Simulation summary

## Nb₃AuGa₂ (No. 65), gold-197 Mössbauer spectra
r2SCAN results
gold quadrupole splitting Δ: -3.11 mm/s
zz component of the Au electric-field-gradient tensor in its principal axis system: -29.0 ×10²¹ V/m²
asymmetry parameter of the electric field gradient at Au: 0.27

## Ca5Au2Ge (I4/mcm), 197Au Mössbauer spectrum
r2SCAN results
gold quadrupole splitting Δ: -1.40 mm/s
zz component of the Au electric-field-gradient tensor in its principal axis system: -12.9 ×10²¹ V/m²
asymmetry parameter of the electric field gradient at Au: 0.38

## IrSi₂ (No. 64), iridium-193 Mössbauer spectra
r2SCAN results
iridium quadrupole splitting Δ: -0.72 mm/s
zz component of the Ir electric-field-gradient tensor in its principal axis system: -4.60 ×10²¹ V/m²
asymmetry parameter of the electric field gradient at Ir: 0.31

## Ni₂IrSn₄ (No. 12), iridium-193 Mössbauer spectra
r2SCAN results
iridium quadrupole splitting Δ: 2.25 mm/s
zz component of the Ir electric-field-gradient tensor in its principal axis system: 13.6 ×10²¹ V/m²
asymmetry parameter of the electric field gradient at Ir: 0.66

## Zr₄Ir₂In₅ (No. 10), iridium-193 Mössbauer spectra
r2SCAN results
iridium quadrupole splitting Δ: 5.16 mm/s
zz component of the Ir electric-field-gradient tensor in its principal axis system: 32.5 ×10²¹ V/m²
asymmetry parameter of the electric field gradient at Ir: 0.43

## La₆IrZn₅ (No. 65), iridium-193 Mössbauer spectra
r2SCAN results
iridium quadrupole splitting Δ: -1.38 mm/s
zz component of the Ir electric-field-gradient tensor in its principal axis system: -7.88 ×10²¹ V/m²
asymmetry parameter of the electric field gradient at Ir: 0.95

## W₂IrB₂ (No. 71), iridium-193 Mössbauer spectra
r2SCAN results
iridium quadrupole splitting Δ: 0.51 mm/s
zz component of the Ir electric-field-gradient tensor in its principal axis system: 3.14 ×10²¹ V/m²
asymmetry parameter of the electric field gradient at Ir: 0.53

## Cs4AgAuAs2 (C2/m), 197Au Mössbauer spectrum
r2SCAN+rVV10 results
gold quadrupole splitting Δ: -5.58 mm/s
zz component of the Au electric-field-gradient tensor in its principal axis system: -52.6 ×10²¹ V/m²
asymmetry parameter of the electric field gradient at Au: 0.01

## CoIrTe4 (P2/m), 193Ir Mössbauer spectrum
r2SCAN+rVV10 results
iridium quadrupole splitting Δ: 0.66 mm/s
zz component of the Ir electric-field-gradient tensor in its principal axis system: 4.27 ×10²¹ V/m²
asymmetry parameter of the electric field gradient at Ir: 0.08

## FePt₄Au (No. 123), gold-197 Mössbauer spectra
r2SCAN results
gold quadrupole splitting Δ: -0.18 mm/s
zz component of the Au electric-field-gradient tensor in its principal axis system: -1.70 ×10²¹ V/m²
asymmetry parameter of the electric field gradient at Au: 0.00

## AuSn (No. 63), gold-197 Mössbauer spectra
r2SCAN results
gold quadrupole splitting Δ: 0.34 mm/s
zz component of the Au electric-field-gradient tensor in its principal axis system: 3.14 ×10²¹ V/m²
asymmetry parameter of the electric field gradient at Au: 0.22

## SrIrIn4 (Pmma), 193Ir Mössbauer spectrum
r2SCAN results
iridium quadrupole splitting Δ: 0.23 mm/s
zz component of the Ir electric-field-gradient tensor in its principal axis system: 1.32 ×10²¹ V/m²
asymmetry parameter of the electric field gradient at Ir: 0.87

## SrSnIrO₆ (No. 163), iridium-193 Mössbauer spectra
r2SCAN results
iridium quadrupole splitting Δ: 0.34 mm/s
zz component of the Ir electric-field-gradient tensor in its principal axis system: 2.16 ×10²¹ V/m²
asymmetry parameter of the electric field gradient at Ir: 0.37

## Zr₂RhAu (No. 123), gold-197 Mössbauer spectra
r2SCAN results
gold quadrupole splitting Δ: -0.80 mm/s
zz component of the Au electric-field-gradient tensor in its principal axis system: -7.52 ×10²¹ V/m²
asymmetry parameter of the electric field gradient at Au: 0.00

## Mg₈CuAu₂ (No. 71), gold-197 Mössbauer spectra
r2SCAN results
gold quadrupole splitting Δ: -0.30 mm/s
zz component of the Au electric-field-gradient tensor in its principal axis system: -2.82 ×10²¹ V/m²
asymmetry parameter of the electric field gradient at Au: 0.15

## Zr₃Ir (No. 121), iridium-193 Mössbauer spectra
r2SCAN results
iridium quadrupole splitting Δ: 3.97 mm/s
zz component of the Ir electric-field-gradient tensor in its principal axis system: 23.4 ×10²¹ V/m²
asymmetry parameter of the electric field gradient at Ir: 0.79

## La₄Ir₂Pd (No. 12), iridium-193 Mössbauer spectra
r2SCAN results
iridium quadrupole splitting Δ: -3.56 mm/s
zz component of the Ir electric-field-gradient tensor in its principal axis system: -22.9 ×10²¹ V/m²
asymmetry parameter of the electric field gradient at Ir: 0.20

## Sc6AuAs2Se3 (C2/m), 197Au Mössbauer spectrum
r2SCAN results
gold quadrupole splitting Δ: -2.49 mm/s
zz component of the Au electric-field-gradient tensor in its principal axis system: -23.0 ×10²¹ V/m²
asymmetry parameter of the electric field gradient at Au: 0.34

## Y₅Ru₂Au (No. 140), gold-197 Mössbauer spectra
r2SCAN results
gold quadrupole splitting Δ: -0.69 mm/s
zz component of the Au electric-field-gradient tensor in its principal axis system: -6.51 ×10²¹ V/m²
asymmetry parameter of the electric field gradient at Au: 0.00

## Cu₂Au₂Ga (No. 15), gold-197 Mössbauer spectra
r2SCAN results
gold quadrupole splitting Δ: -1.32 mm/s
zz component of the Au electric-field-gradient tensor in its principal axis system: -11.9 ×10²¹ V/m²
asymmetry parameter of the electric field gradient at Au: 0.55

## Mg₃Au₂In₃ (No. 189), gold-197 Mössbauer spectra
r2SCAN results
gold quadrupole splitting Δ: 1.19 mm/s
zz component of the Au electric-field-gradient tensor in its principal axis system: 11.2 ×10²¹ V/m²
asymmetry parameter of the electric field gradient at Au: 0.00

## Y₃Ir₂Si₄ (No. 12), iridium-193 Mössbauer spectra
r2SCAN results
iridium quadrupole splitting Δ: 2.70 mm/s
zz component of the Ir electric-field-gradient tensor in its principal axis system: 16.4 ×10²¹ V/m²
asymmetry parameter of the electric field gradient at Ir: 0.65

## WIr2Zn2 (Cmmm), 193Ir Mössbauer spectrum
r2SCAN results
iridium quadrupole splitting Δ: 2.02 mm/s
zz component of the Ir electric-field-gradient tensor in its principal axis system: 12.9 ×10²¹ V/m²
asymmetry parameter of the electric field gradient at Ir: 0.30

## MnIrPd₆ (No. 225), iridium-193 Mössbauer spectra
r2SCAN results
iridium quadrupole splitting Δ: -0.07 mm/s

## Zr3Fe2Ir (P4/mmm), 193Ir Mössbauer spectrum
r2SCAN results
iridium quadrupole splitting Δ: -1.81 mm/s
zz component of the Ir electric-field-gradient tensor in its principal axis system: -11.7 ×10²¹ V/m²
asymmetry parameter of the electric field gradient at Ir: 0.00

## BaIrAl2 (R3m), 193Ir Mössbauer spectrum
r2SCAN results
iridium quadrupole splitting Δ: 4.42 mm/s
zz component of the Ir electric-field-gradient tensor in its principal axis system: 28.7 ×10²¹ V/m²
asymmetry parameter of the electric field gradient at Ir: 0.00

## Mg₆AuIn (No. 123), gold-197 Mössbauer spectra
r2SCAN results
gold quadrupole splitting Δ: 0.25 mm/s
zz component of the Au electric-field-gradient tensor in its principal axis system: 2.32 ×10²¹ V/m²
asymmetry parameter of the electric field gradient at Au: 0.00

## CaAu2Al2 (I4/mmm), 197Au Mössbauer spectrum
r2SCAN results
gold quadrupole splitting Δ: -0.61 mm/s
zz component of the Au electric-field-gradient tensor in its principal axis system: -5.77 ×10²¹ V/m²
asymmetry parameter of the electric field gradient at Au: 0.00

## Ti8Nb2Ir (C2/m), 193Ir Mössbauer spectrum
r2SCAN results
iridium quadrupole splitting Δ: 0.71 mm/s
zz component of the Ir electric-field-gradient tensor in its principal axis system: 4.34 ×10²¹ V/m²
asymmetry parameter of the electric field gradient at Ir: 0.64

## BaMg₂Ir₂ (No. 139), iridium-193 Mössbauer spectra
r2SCAN results
iridium quadrupole splitting Δ: 1.27 mm/s
zz component of the Ir electric-field-gradient tensor in its principal axis system: 8.21 ×10²¹ V/m²
asymmetry parameter of the electric field gradient at Ir: 0.00

## Au₂ZnAl₆ (No. 71), gold-197 Mössbauer spectra
r2SCAN results
gold quadrupole splitting Δ: -0.03 mm/s

## Sc3NiIr2 (Cmmm), 193Ir Mössbauer spectrum
r2SCAN results
iridium quadrupole splitting Δ: -1.17 mm/s
zz component of the Ir electric-field-gradient tensor in its principal axis system: -7.55 ×10²¹ V/m²
asymmetry parameter of the electric field gradient at Ir: 0.20